DFT results

Q: What does PBEsol give for intermetallic MgPb (space group Pmma) (+1.5% (001) biaxial strain)?
A: The a is 5.414 Å, the b is 3.598 Å, the cell length c is 5.272 Å, the volumetric mass density is 7.488 g/cm³, the mean nearest-neighbor separation is 3.190 Å and the shortest Mg–neighbor distance in the first coordination shell is 3.190 Å.

Task: estimate the PBEsol result for CaS<sub>3</sub> (calcium trisulfide) (space group Pmm2) (under 1 GPa) (remark: doubtful: the k-mesh, or the interpolation on it, may be too coarse).
Answer: a 4.169 Å, b 5.107 Å, cell length c 3.841 Å, volumetric mass density 2.767 g/cm³, mean nearest-neighbor separation 2.459 Å and shortest Ca–neighbor distance in the first coordination shell 2.790 Å

Task: estimate the LDA result for intermetallic Fe<sub>3</sub>CoPtNi (space group P3m1) (-2.25% (0001) biaxial strain).
Answer: a 3.872 Å, cell length c 5.038 Å, volumetric mass density 12.19 g/cm³, mean nearest-neighbor separation 2.334 Å, maximum distance from Pt to its first-shell neighbors 2.713 Å and perpendicular strain ε<sub>⊥</sub> along the (0001) normal 1.458 %

Task: estimate the PBEsol result for RbLaNiO3 (space group Imm2) (at 2 GPa).
Answer: a 3.741 Å, b 3.803 Å, cell length c 12.15 Å, volumetric mass density 6.360 g/cm³, mean nearest-neighbor separation 2.069 Å and average of the 4 shortest interatomic distances from the Ni site 1.909 Å

Task: estimate the PBEsol result for Ti3NiSi4 (space group Pm).
Answer: a 4.940 Å, b 3.869 Å, cell length c 5.905 Å, volumetric mass density 4.751 g/cm³, mean nearest-neighbor separation 2.427 Å and β angle of the conventional unit cell 103.1 °

Q: What does PBE+D3(BJ) give for TiS2 (space group P-3m1)?
A: The a is 3.357 Å, the cell length c is 5.519 Å, the volumetric mass density is 3.451 g/cm³ and the mean nearest-neighbor separation is 2.409 Å.
In experiments on it, a = 3.405, c = 5.691 Å (C6) and the density is 3.22 g/cm³ (hexagonal).

Q: What does PBEsol give for zirconium tantalum carbide (ZrTaC<sub>2</sub>) (space group R-3m)?
A: The a is 3.208 Å, the cell length c is 15.80 Å, the volumetric mass density is 10.47 g/cm³ and the mean nearest-neighbor separation is 2.254 Å.

Q: What does PBE give for intermetallic Fe<sub>8</sub>Co<sub>5</sub>Ni<sub>3</sub> (space group P2/m) (+0.8% (001) biaxial strain)?
A: The a is 6.177 Å, the b is 3.094 Å, the cell length c is 9.773 Å, the volumetric mass density is 8.232 g/cm³, the mean nearest-neighbor separation is 2.462 Å and the shortest Co–neighbor distance in the first coordination shell is 2.460 Å.

Q: What does PBEsol give for CdIn<sub>2</sub>GeO<sub>6</sub> (space group R3)?
A: The a is 5.401 Å, the cell length c is 14.31 Å, the volumetric mass density is 7.037 g/cm³ and the mean nearest-neighbor separation is 1.995 Å.

Q: What does PBEsol give for GaAlNP (space group P3m1) (+1% (0001) biaxial strain)?
A: The a is 3.492 Å, the cell length c is 5.776 Å, the volumetric mass density is 3.858 g/cm³, the mean nearest-neighbor separation is 2.064 Å, the shortest P–neighbor distance in the first coordination shell is 2.245 Å and the maximum distance from P to its first-shell neighbors is 2.382 Å.

Q: What does rev-vdW-DF2 give for GeSi<sub>3</sub>C<sub>3</sub>Sn (space group P3m1) (under 3 GPa)?
A: The a is 3.072 Å, the cell length c is 13.48 Å, the volumetric mass density is 4.699 g/cm³, the mean nearest-neighbor separation is 1.997 Å, the shortest Ge–neighbor distance in the first coordination shell is 2.477 Å and the maximum distance from Ge to its first-shell neighbors is 2.477 Å.

Q: What does LDA give for WCrSi4 (space group Cmmm) (+1.6% biaxial strain in the (001) plane)?
A: The a is 4.499 Å, the b is 7.763 Å, the cell length c is 4.394 Å, the volumetric mass density is 7.534 g/cm³, the mean nearest-neighbor separation is 2.531 Å and the shortest Si–neighbor distance in the first coordination shell is 2.504 Å.

Task: estimate the PBE+D3(BJ) result for niobium tungsten molybdenum sulfide (NbWMo<sub>2</sub>S<sub>8</sub>) (space group Imm2) (+1.5% (010) biaxial strain).
Answer: a 3.237 Å, b 23.80 Å, cell length c 5.614 Å, volumetric mass density 5.569 g/cm³, mean nearest-neighbor separation 2.418 Å and shortest Nb–neighbor distance in the first coordination shell 2.446 Å

Q: What does PBEsol give for gallium aluminum antimonide (GaAlSb<sub>2</sub>) (space group P3m1) (uniaxial strain ε = +0.75% along [11-20])?
A: The a is 4.328 Å, the cell length c is 21.38 Å, the volumetric mass density is 4.864 g/cm³, the mean nearest-neighbor separation is 2.656 Å, the shortest Al–neighbor distance in the first coordination shell is 2.658 Å and the maximum distance from Al to its first-shell neighbors is 2.682 Å.

Task: estimate the r2SCAN result for Mo<sub>5</sub>Si<sub>3</sub> (pentamolybdenum trisilicide) (space group P6<sub>3</sub>/mcm) (uniaxial strain ε = -3% along [0001]).
Answer: a 7.331 Å, cell length c 4.892 Å, volumetric mass density 8.226 g/cm³, mean nearest-neighbor separation 2.505 Å, shortest Mo–neighbor distance in the first coordination shell 2.446 Å and maximum distance from Mo to its first-shell neighbors 3.088 Å
Experiment gives unstrained Mo5Si3 (D8_8, P63/mcm) a = 7.27, c = 4.992 Å. Experiment gives unstrained Mo5Si3 (hexagonal, P63/mcm) a density of 8.17 g/cm³ (stabilized by carbon).

Task: estimate the r2SCAN result for strontium calcium ruthenium oxide (SrCaRu<sub>2</sub>O<sub>6</sub>) (space group I-42m).
Answer: a 5.454 Å, cell length c 7.960 Å, volumetric mass density 5.972 g/cm³ and mean nearest-neighbor separation 2.083 Å